Computed values

r2SCAN meta-GGA gives B4FeIr2Rh2Y2 (space group Fmmm) a field gradient Vzz (Ir) of 25.7 ×10²¹ V/m², a field gradient's asymmetry (Ir) of 0.71, a quadrupole coupling size (Ir) of 507 MHz and a highest NQR line (Ir) of 274 MHz.
r2SCAN meta-GGA predicts that Ca2Ge3Ir (space group Fmmm) has a field gradient Vzz (Ir) of 26.5 ×10²¹ V/m², a field gradient's asymmetry (Ir) of 0.00, a quadrupole coupling size (Ir) of 523 MHz and a highest NQR line (Ir) of 262 MHz.
r2SCAN meta-GGA gives AlRuIrO6 (space group P-31c) a field gradient Vzz (Ir) of 22.6 ×10²¹ V/m², a field gradient's asymmetry (Ir) of 0.00, a quadrupole coupling size (Ir) of 447 MHz and a highest NQR line (Ir) of 223 MHz.
r2SCAN+rVV10 predicts that RbHgCl2F (space group P21/m) has a field gradient Vzz (Hg) of -35.8 ×10²¹ V/m² and a field gradient's asymmetry (Hg) of 0.74.
r2SCAN meta-GGA gives IrNa4O5 (space group P-1) a field gradient Vzz (Ir) of -19.0 ×10²¹ V/m², a field gradient's asymmetry (Ir) of 0.36, a quadrupole coupling size (Ir) of 375 MHz and a highest NQR line (Ir) of 191 MHz.
r2SCAN meta-GGA predicts that B4EuOs4 (space group P4_2/n) has a field gradient Vzz (Os) of 21.0 ×10²¹ V/m² and a field gradient's asymmetry (Os) of 0.62.
r2SCAN+rVV10 gives C14H10HgN6S2 (space group C2/c) a field gradient Vzz (Hg) of -32.6 ×10²¹ V/m², a field gradient's asymmetry (Hg) of 0.89, a quadrupole coupling size (Hg) of 305 MHz and a highest NQR line (Hg) of 172 MHz.
r2SCAN meta-GGA predicts that AsHgPd5 (space group P4/mmm) has a field gradient Vzz (Hg) of -0.65 ×10²¹ V/m², a field gradient's asymmetry (Hg) of 0.00, a quadrupole coupling size (Hg) of 6.09 MHz and a highest NQR line (Hg) of 3.05 MHz.